Calculated properties

With LAK on r2SCAN geometries, we obtain for an O atom (bonded to 2 In and 1 Ga; 3.20 Å from the defect) at an O vacancy (charge 0; the missing O was bonded to 1 In and 2 Ga; nearest metals In at 1.6 Å, Ga at 1.6 Å, Ga at 2.5 Å, Ga at 3.3 Å and Ga at 3.6 Å) in low-density a-InGaZnO4 model with ρ = 4.75 g·cm⁻³ (remark: such values missed their lab check; a learned potential made the glass; includes a lasting rearrangement of the glass) a quadrupole coupling C_Q of ¹⁷O of 5.02 MHz.